First-principles data

single Ni adatom on the W(100) surface | r²SCAN+rVV10 (remark: the slab's magnetism may be an artefact) | nearest-neighbor W distance at the saddle point of the minimum-barrier hop 2.38 Å | transition-state height above the clean surface's topmost atom, for the lowest-barrier hop 1.78 Å | q_Bader at the saddle point of the easiest hop -0.39 e | absolute Hirshfeld spin moment of the adatom at the saddle point of the easiest hop 0.03 Bohr magnetons
a single Ru adatom on bare tetragonal W2N(001), of the β-Mo2N type | rev-vdW-DF2 (remark: the adatom is metastable, as it's lower once it enters or rearranges the surface; the surface is metastable, as it has a lower form) | nearest-neighbor W distance at the lowest-energy site 2.52 Å | height above the topmost atom of the clean surface at the most stable adsorption site 1.39 Å | Bader charge at the preferred adsorption site -0.53 e | size of the adatom's Hirshfeld spin moment at its lowest-energy binding site 0.00 Bohr magnetons
a single Cu adatom on one layer of pseudomorphic W on Ru(0001) | r²SCAN+rVV10 (remark: the added element's arrangement is assumed) | nearest-neighbor W distance at the saddle point of the minimum-barrier hop 2.49 Å | transition-state height above the clean surface's topmost atom, for the lowest-barrier hop 2.04 Å | q_Bader at the saddle point of the easiest hop -0.10 e | absolute Hirshfeld spin moment of the adatom at the saddle point of the easiest hop 0.00 Bohr magnetons